Simulation summary

the gas-phase dissociative ionization e⁻ + CoCp(CO)(NMe3) → CoCp(NMe3)⁺ + CO + 2 e⁻ was studied in PBE0-D3(BJ)//ωB97X-D3(BJ) (remark: not checked against measurements; a ground state's spin is unsure), where its 0 K thermochemical limit for the reaction equals 6.78 eV.
Within PBE0-D3(BJ)//ωB97X-D3(BJ), the gas-phase ion-pair formation e⁻ + SiF3(SMe) → SiF3⁻ + SMe⁺ (rearranged) + e⁻ (remark: not checked against measurements) is found to have a 0 K thermochemical limit for the reaction of 9.59 eV.
the gas-phase dissociative electron attachment e⁻ + Y(OEt)3 → Y(OEt)2 + OEt⁻ was studied in PBE0-D3(BJ)//ωB97X-D3(BJ) (remark: not checked against measurements), where its 0 K thermochemical limit for the reaction equals 2.98 eV.
Within B2GP-PLYP-D3(BJ)//ωB97X-D3(BJ), the gas-phase dissociative electron attachment e⁻ + AsH(OiPr)2 → AsH(OiPr)⁻ + OiPr (remark: not checked against measurements) is found to have a 0 K thermochemical limit for the reaction of 2.24 eV.
the gas-phase dissociative electron attachment e⁻ + B(iPr)3 → B(iPr)2⁻ + iPr was studied in B2GP-PLYP-D3(BJ)//ωB97X-D3(BJ) (remark: not checked against measurements), where its 0 K thermochemical limit for the reaction equals 3.86 eV.
the gas-phase ion-pair formation e⁻ + SbMe2Ph → SbMe2⁺ + Ph⁻ + e⁻ was studied in PBE0-D3(BJ)//ωB97X-D3(BJ) (remark: not checked against measurements), where its 0 K thermochemical limit for the reaction equals 9.48 eV.
Within ωB97M-V//ωB97X-D3(BJ), the gas-phase ion-pair formation e⁻ + TaCl4(hfac) → TaCl4⁺ + hfac⁻ + e⁻ (hfac: hexafluoroacetylacetonato) (remark: not checked against measurements) is found to have a 0 K thermochemical limit for the reaction of 7.37 eV.
Within CCSD(T)//ωB97X-D3(BJ), the gas-phase dissociative ionization e⁻ + Se(NEtMe)2 → Se(NEtMe)⁺ + NEtMe + 2 e⁻ (remark: not checked against measurements) is found to have a 0 K thermochemical limit for the reaction of 9.34 eV.
the gas-phase dissociative electron attachment e⁻ + Nb(tBu)F4 → Nb(tBu)F3 + F⁻ was studied in PBE0-D3(BJ)//ωB97X-D3(BJ) (remark: not checked against measurements), where its 0 K thermochemical limit for the reaction equals 1.98 eV.
the gas-phase dissociative electron attachment e⁻ + MgCp(iPr) → Mg(iPr)⁻ + Cp was studied in CCSD(T)//ωB97X-D3(BJ) (remark: not checked against measurements), where its 0 K thermochemical limit for the reaction equals 2.70 eV.
Within ωB97M-V//ωB97X-D3(BJ), the gas-phase dissociative ionization e⁻ + NbCl4(OSiMe3) → NbCl3(OSiMe3)⁺ + Cl + 2 e⁻ (remark: not checked against measurements) is found to have a 0 K thermochemical limit for the reaction of 9.98 eV.
Within B2GP-PLYP-D3(BJ)//ωB97X-D3(BJ), the gas-phase dissociative electron attachment e⁻ + MnCp(CO)2(CNMe) → MnCp(CO)(CNMe)⁻ + CO (CNMe: methyl isocyanide) (remark: not checked against measurements; the double hybrid and the other functionals disagree) is found to have a 0 K thermochemical limit for the reaction of 2.69 eV.
Within PBE0-D3(BJ)//ωB97X-D3(BJ), the gas-phase ion-pair formation e⁻ + LaEt2(NH2) → LaEt2⁺ + NH2⁻ + e⁻ (remark: not checked against measurements) is found to have a 0 K thermochemical limit for the reaction of 8.03 eV.
Within r2SCAN-D4//ωB97X-D3(BJ), the gas-phase dissociative ionization e⁻ + SbCl2(NHtBu) → SbCl2 + NHtBu⁺ (rearranged) + 2 e⁻ (remark: not checked against measurements) is found to have a 0 K thermochemical limit for the reaction of 7.55 eV.
the gas-phase dissociative ionization e⁻ + TaF4(NHMe) → TaF4 + NHMe⁺ (rearranged) + 2 e⁻ was studied in CCSD(T)//ωB97X-D3(BJ) (remark: not checked against measurements), where its 0 K thermochemical limit for the reaction equals 10.02 eV.
the gas-phase dissociative ionization e⁻ + SbH(NEtMe)2 → SbH(NEtMe)⁺ + NEtMe + 2 e⁻ was studied in PBE0-D3(BJ)//ωB97X-D3(BJ) (remark: not checked against measurements), where its 0 K thermochemical limit for the reaction equals 8.66 eV.
Within PBE0-D3(BJ)//ωB97X-D3(BJ), the gas-phase dissociative electron attachment e⁻ + YCp2(SiH3) → YCp(SiH3) + Cp⁻ (remark: not checked against measurements) is found to have a 0 K thermochemical limit for the reaction of 2.89 eV.
Within CCSD(T)//ωB97X-D3(BJ), the gas-phase dissociative ionization e⁻ + PMe2(OtBu) → PMe(OtBu) + CH3⁺ + 2 e⁻ (remark: not checked against measurements) is found to have a 0 K thermochemical limit for the reaction of 12.84 eV.
Within CCSD(T)//ωB97X-D3(BJ), the gas-phase dissociative ionization e⁻ + Al(CH2tBu)Cl2 → AlCl2⁺ + CH2tBu + 2 e⁻ (remark: not checked against measurements) is found to have a 0 K thermochemical limit for the reaction of 11.28 eV.
the gas-phase dissociative electron attachment e⁻ + GeH3(hmds) → GeH2(hmds) + H⁻ (hmds: bis(trimethylsilyl)amido) was studied in ωB97M-V//ωB97X-D3(BJ) (remark: not checked against measurements), where its 0 K thermochemical limit for the reaction equals 2.68 eV.
the gas-phase dissociative ionization e⁻ + Si(nBu)F3 → Si(nBu)F2⁺ + F + 2 e⁻ was studied in CCSD(T)//ωB97X-D3(BJ) (remark: not checked against measurements), where its 0 K thermochemical limit for the reaction equals 14.09 eV.
the gas-phase dissociative ionization e⁻ + Ge(hmds)2 → Ge(hmds) + hmds⁺ (rearranged) + 2 e⁻ (hmds: bis(trimethylsilyl)amido) was studied in PBE0-D3(BJ)//ωB97X-D3(BJ) (remark: not checked against measurements), where its 0 K thermochemical limit for the reaction equals 9.09 eV.
Within r2SCAN-D4//ωB97X-D3(BJ), the gas-phase dissociative ionization e⁻ + AsMe2(OiPr) → AsMe(OiPr)⁺ + CH3 + 2 e⁻ (remark: not checked against measurements) is found to have a 0 K thermochemical limit for the reaction of 9.60 eV.
Within B2GP-PLYP-D3(BJ)//ωB97X-D3(BJ), the gas-phase dissociative ionization e⁻ + PtMe3(NH2) → PtMe2(NH2) + CH3⁺ + 2 e⁻ (remark: not checked against measurements) is found to have a 0 K thermochemical limit for the reaction of 11.82 eV.
the gas-phase dissociative ionization e⁻ + MnCp(CO)(OH2) → MnCp(OH2)⁺ + CO + 2 e⁻ was studied in r2SCAN-D4//ωB97X-D3(BJ) (remark: not checked against measurements; a ground state's spin is unsure), where its 0 K thermochemical limit for the reaction equals 6.42 eV.
Within r2SCAN-D4//ωB97X-D3(BJ), the gas-phase ion-pair formation e⁻ + V(NMe2)2 → V(NMe2)⁻ + NMe2⁺ (rearranged) + e⁻ (remark: not checked against measurements) is found to have a 0 K thermochemical limit for the reaction of 8.73 eV.
the gas-phase ion-pair formation e⁻ + Mg(SiMe3)2 → Mg(SiMe3)⁺ + SiMe3⁻ + e⁻ was studied in r2SCAN-D4//ωB97X-D3(BJ) (remark: not checked against measurements), where its 0 K thermochemical limit for the reaction equals 7.24 eV.
Within ωB97M-V//ωB97X-D3(BJ), the gas-phase dissociative electron attachment e⁻ + Mo(CO)5(NMe3) → Mo(CO)5⁻ + NMe3 (remark: not checked against measurements) is found to have a 0 K thermochemical limit for the reaction of -0.48 eV.
the gas-phase dissociative ionization e⁻ + SbH2(OtBu) → SbH(OtBu) + H⁺ + 2 e⁻ was studied in r2SCAN-D4//ωB97X-D3(BJ) (remark: not checked against measurements), where its 0 K thermochemical limit for the reaction equals 16.21 eV.
the gas-phase ion-pair formation e⁻ + AsH(NEtMe)2 → As(NEtMe)2⁺ + H⁻ + e⁻ was studied in CCSD(T)//ωB97X-D3(BJ) (remark: not checked against measurements), where its 0 K thermochemical limit for the reaction equals 7.81 eV.
Within B2GP-PLYP-D3(BJ)//ωB97X-D3(BJ), the gas-phase dissociative ionization e⁻ + MnCp(CO)(N2) → MnCp(N2) + CO⁺ + 2 e⁻ (remark: not checked against measurements; a ground state's spin is unsure; spin-contaminated) is found to have a 0 K thermochemical limit for the reaction of 15.38 eV.
the gas-phase dissociative ionization e⁻ + MgCp2(NH3) → MgCp2 + NH3⁺ + 2 e⁻ was studied in PBE0-D3(BJ)//ωB97X-D3(BJ) (remark: not checked against measurements), where its 0 K thermochemical limit for the reaction equals 10.37 eV.